At the DFT (r2SCAN) level, tetragonal YNbSi [P4/nmm] shows a highest magnetic moment on any atom of 0.22 Bohr magnetons, a magnetisation μ0M of 0.13 T, an absolute DOS spin polarization at EF of 31 % and a magnetic energy difference ΔE = E_other − EFM (lowest-energy other order) of 8 meV per magnetic atom. According to r2SCAN+rVV10, NdOSe [Cmce] (remark: 4f moments left out) has a net magnetic moment μ of 0.00 μB/atom. According to r2SCAN+rVV10, a (100)-oriented surface of tetragonal In5Bi3 [I4/mcm] has a specific surface energy of 0.48 J/m^2. At the G0W0@r2SCAN level, Pd3Pb2S2 [R-3m] shows a G0W0 quasiparticle lifetime of electrons 2 eV above the Fermi level of 10.9 fs, a G0W0 electron inelastic mean free path at 2 eV of 5.5 nm, a G0W0 electron inelastic mean free path at 5 eV of 1.7 nm, a G0W0 quasiparticle lifetime of holes 2 eV below the Fermi level of 6.8 fs and a hole IMFP at 2 eV (G0W0) of 1.07 nm.